Al3SbAs2 (P-3m1) (P3m1 order with 17% unlike pairs) was studied in DFT-HSE06, where its calculated energy band gap equals 0.0 eV.

Rh8Cu (I4/mmm) was studied in GFN1-xTB (tight binding), where its G_VRH equals 54.34 GPa, its VRH Young's modulus equals 147.9 GPa, its C11 equals 256.6 GPa, its C12 equals 134.5 GPa, its C13 equals 140.0 GPa and its C33 equals 248.3 GPa.

Within PET-OMat-S (machine-learned potential), HfPd6Sn (P4/mmm) is found to have a lowest zone-centre optic mode frequency (negative when imaginary) of 89.15 1/cm.

Mg2LuSbO6 (R3) (on the lattice of Mg2ScSbO6) was studied in DFT-r2SCAN, where its Debye temperature from elastic constants equals 561.3 K.